DFT results

According to PET-OMat-S (machine-learned potential), NbWAl$_{10}$ (space group #149) has a shear modulus (Hill average) of 91.01 GPa, a Young's modulus (Hill average) of 214.0 GPa, an elastic constant C11 of 212.1 GPa, an elastic constant C12 of 46.00 GPa, an elastic constant C13 of 60.81 GPa and an elastic constant C33 of 233.0 GPa. According to PET-OMat-S (machine-learned potential), EuPt5 (space group P6/mmm) has a shear modulus (Hill average) of 70.29 GPa, a Young's modulus (Hill average) of 184.4 GPa, an elastic constant C11 of 231.9 GPa, an elastic constant C12 of 107.7 GPa, an elastic constant C13 of 120.2 GPa and an elastic constant C33 of 334.0 GPa. At the r2SCAN level, Na$_{5}$AuAs$_{2}$ (space group #166) shows a shear modulus (Hill average) of 13.05 GPa, a Young's modulus (Hill average) of 34.22 GPa, an elastic constant C11 of 55.04 GPa, an elastic constant C12 of 24.85 GPa and an elastic constant C13 of 9.44 GPa. According to MACE-MPA-0 (machine-learned potential), Hf$_{2}$Ti$_{2}$Ge$_{3}$ (space group #12) has a shear modulus (Hill average) of 57.37 GPa, a Young's modulus (Hill average) of 150.7 GPa, a Poisson's ratio (Hill average) of 0.313, a longitudinal speed of sound in a polycrystal of 4.843 km/s, a transverse speed of sound in a polycrystal of 2.525 km/s and an elastic Debye temperature of 322.9 K. At the SevenNet-l3i5 (machine-learned potential) level, CaLaAg (space group #107) (on the lattice of CaLaZn) shows a shear modulus (Hill average) of 13.78 GPa, a Young's modulus (Hill average) of 36.40 GPa, an elastic constant C11 of 52.28 GPa, an elastic constant C12 of 25.31 GPa, an elastic constant C13 of 27.18 GPa and an elastic constant C33 of 42.12 GPa. At the PET-OMat-S (machine-learned potential) level, RhPt$_{5}$ (space group #65) shows a shear modulus (Hill average) of 55.65 GPa, a Young's modulus (Hill average) of 154.7 GPa, a Poisson's ratio (Hill average) of 0.390, a longitudinal speed of sound in a polycrystal of 3.983 km/s, a transverse speed of sound in a polycrystal of 1.692 km/s and an elastic Debye temperature of 229.1 K. At the MACE-MPA-0 (machine-learned potential) level, CrNi$_{6}$P (space group #123) shows a shear modulus (Hill average) of 82.27 GPa, a Young's modulus (Hill average) of 217.4 GPa, an elastic constant C11 of 279.8 GPa, an elastic constant C12 of 150.2 GPa, an elastic constant C13 of 169.3 GPa and an elastic constant C33 of 292.8 GPa. At the PBEsol level, BiNbO$_{4}$ (space group #13) shows a shear modulus (Hill average) of 56.45 GPa, a Young's modulus (Hill average) of 148.9 GPa, a Poisson's ratio (Hill average) of 0.319, a longitudinal speed of sound in a polycrystal of 5.234 km/s and a transverse speed of sound in a polycrystal of 2.697 km/s. According to PET-OMAD-S (machine-learned potential), SnZnSeTe (space group Cc) has a shear modulus (Hill average) of 15.52 GPa, a Young's modulus (Hill average) of 40.24 GPa, a Poisson's ratio (Hill average) of 0.296, a longitudinal speed of sound in a polycrystal of 2.986 km/s, a transverse speed of sound in a polycrystal of 1.606 km/s and an elastic Debye temperature of 178.0 K. At the PET-OMAD-S (machine-learned potential) level, Mg$_{3}$Zn$_{4}$Si$_{2}$ (space group #189) shows a shear modulus (Hill average) of 24.95 GPa, a Young's modulus (Hill average) of 67.08 GPa, an elastic constant C11 of 104.7 GPa, an elastic constant C12 of 55.93 GPa, an elastic constant C13 of 52.35 GPa and an elastic constant C33 of 114.7 GPa. According to MACE-MPA-0 (machine-learned potential), AgCu5P (space group P4/mmm) has a shear modulus (Hill average) of 33.15 GPa, a Young's modulus (Hill average) of 90.43 GPa, an elastic constant C11 of 146.9 GPa, an elastic constant C12 of 88.54 GPa, an elastic constant C13 of 97.35 GPa and an elastic constant C33 of 137.4 GPa. At the MACE-MPA-0 (machine-learned potential) level, Sc$_{3}$Ni$_{2}$Ag (space group #123) shows a shear modulus (Hill average) of 40.65 GPa, a Young's modulus (Hill average) of 106.7 GPa, an elastic constant C11 of 149.7 GPa, an elastic constant C12 of 61.44 GPa, an elastic constant C13 of 69.15 GPa and an elastic constant C33 of 151.0 GPa. At the r2SCAN level, AlBAs$_{2}$ (space group #160) shows a shear modulus (Hill average) of 63.18 GPa, a Young's modulus (Hill average) of 154.8 GPa, an elastic constant C11 of 176.5 GPa, an elastic constant C12 of 43.54 GPa and an elastic constant C13 of 43.84 GPa. According to SevenNet-l3i5+D3(BJ) (machine-learned potential), CaTi2O4-type MgAl$_{2}$O$_{4}$ has a shear modulus (Hill average) of 125.5 GPa, a Young's modulus (Hill average) of 312.4 GPa, a Poisson's ratio (Hill average) of 0.245, a longitudinal speed of sound in a polycrystal of 9.717 km/s, a transverse speed of sound in a polycrystal of 5.647 km/s and an elastic Debye temperature of 911.3 K. Experimentally, MgAl2O4 (Fd-3m) has a shear modulus of 108 GPa, a Young's modulus of 238 GPa (ceramic), a transverse speed of sound of 5.5 km/s (300 K, isotropic average from single-crystal moduli) and a Debye temperature of 862 K (300 K, from elastic constants, derived from measured elastic moduli at T). Experimentally, MgAl2O4 (spinel, Fd-3m) has a Poisson's ratio of 0.26 (polycrystal, 293 K) and a longitudinal speed of sound of 9.93 km/s. According to PET-OMat-S (machine-learned potential), RbLaV2O6 (space group Fm-3m) has a shear modulus (Hill average) of 76.48 GPa, a Young's modulus (Hill average) of 199.2 GPa, a Poisson's ratio (Hill average) of 0.302, a longitudinal speed of sound in a polycrystal of 6.821 km/s, a transverse speed of sound in a polycrystal of 3.633 km/s and an elastic Debye temperature of 526.4 K. At the PET-OMat-S (machine-learned potential) level, NbCr$_{3}$C$_{4}$ (space group #42) shows a shear modulus (Hill average) of 232.6 GPa, a Young's modulus (Hill average) of 564.4 GPa, a Poisson's ratio (Hill average) of 0.213, a longitudinal speed of sound in a polycrystal of 9.720 km/s, a transverse speed of sound in a polycrystal of 5.870 km/s and an elastic Debye temperature of 924.4 K. According to PBEsol, PbGeAs$_{2}$O$_{8}$ (space group #12) (on the lattice of BaGeAs2O8) has a shear modulus (Hill average) of 35.84 GPa, a Young's modulus (Hill average) of 88.70 GPa, a Poisson's ratio (Hill average) of 0.238, a longitudinal speed of sound in a polycrystal of 4.355 km/s and a transverse speed of sound in a polycrystal of 2.555 km/s. According to PET-OMat-S (machine-learned potential), KTiTe2 (space group R3m) has a shear modulus (Hill average) of 18.59 GPa, a Young's modulus (Hill average) of 46.99 GPa, an elastic constant C11 of 56.61 GPa, an elastic constant C12 of 19.14 GPa, an elastic constant C13 of 21.65 GPa and an elastic constant C33 of 60.59 GPa. According to EAM (force field), TiPt7 (space group Fm-3m) has a shear modulus (Hill average) of 55.19 GPa, a Young's modulus (Hill average) of 154.3 GPa, an elastic constant C11 of 303.0 GPa, an elastic constant C12 of 226.7 GPa, an elastic constant C44 of 70.71 GPa and a Poisson's ratio (Hill average) of 0.398. According to MACE-MPA-0 (machine-learned potential), Ba2AgB2S6 (space group C2/m) has a shear modulus (Hill average) of 11.25 GPa, a Young's modulus (Hill average) of 30.40 GPa, a Poisson's ratio (Hill average) of 0.351, a longitudinal speed of sound in a polycrystal of 3.635 km/s, a transverse speed of sound in a polycrystal of 1.741 km/s and an elastic Debye temperature of 201.3 K. At the SevenNet-0 (machine-learned potential) level, Gd$_{9}$ZnGa$_{2}$ (space group #65) shows a shear modulus (Hill average) of 7.71 GPa, a Young's modulus (Hill average) of 21.79 GPa, a Poisson's ratio (Hill average) of 0.413, a longitudinal speed of sound in a polycrystal of 2.577 km/s, a transverse speed of sound in a polycrystal of 0.992 km/s and an elastic Debye temperature of 109.5 K. According to PET-OMat-S (machine-learned potential), ordered Mg$_{0.5}$Zn$_{0.5}$S$_{0.25}$Te$_{0.75}$ (space group #160) has a shear modulus (Hill average) of 15.38 GPa, a Young's modulus (Hill average) of 40.84 GPa, an elastic constant C11 of 59.32 GPa, an elastic constant C12 of 29.26 GPa, an elastic constant C13 of 24.58 GPa and an elastic constant C33 of 80.70 GPa. According to PET-OMAD-S (machine-learned potential), MgAu$_{2}$Al (space group #225) has a shear modulus (Hill average) of 24.69 GPa, a Young's modulus (Hill average) of 68.66 GPa, an elastic constant C11 of 117.7 GPa, an elastic constant C12 of 97.83 GPa, an elastic constant C44 of 44.68 GPa and a Poisson's ratio (Hill average) of 0.390. At the rVV10 level, C$_{6}$H$_{5}$FN$_{2}$ (space group #2) shows a shear modulus (Hill average) of 5.45 GPa, a Young's modulus (Hill average) of 14.47 GPa and a Poisson's ratio (Hill average) of 0.327.